With r²SCAN, we obtain for Hf2NbC3 (space group P-3m1) a plasma energy in r2SCAN of 4.81 eV, a resistivity at 300 K of a square wire 8 nm wide in r2SCAN of 46.7 μΩ cm, a phonon-limited resistivity at 77 K by Ziman's formula in r2SCAN of 2.82 μΩ cm, a Drude lifetime of the electrons at 300 K in r2SCAN of 7.8 fs, a rise of the phonon-limited resistivity with temperature at 300 K of 0.447 % per K and a ratio of the highest to the lowest resistivity by direction in r2SCAN of 1.04.
Calculations on La$_{2}$Ni$_{5}$B$_{4}$ (space group #12) with isotropic Eliashberg theory in r2SCAN yield a superconducting temperature by isotropic Eliashberg theory of 0.2 K.